Crystal, Symmetry, Theory, Tunnel diode peak current density JP [log₁₀ of A/cm²], Zero-bias tunneling resistance [log₁₀ of Ω cm²], Tunneling current density at 0.3 V reverse bias [log₁₀ of A/cm²]
orthorhombic Ag2SiO3, #19, "Kwant, on bands from HSE06 with spin-orbit coupling", -4.2, 2.3, -0.8
triclinic Ag3CuZnBeSi2Se7S, #1, "Kwant, on bands from HSE06 with spin-orbit coupling", 1.4, -3, 3.1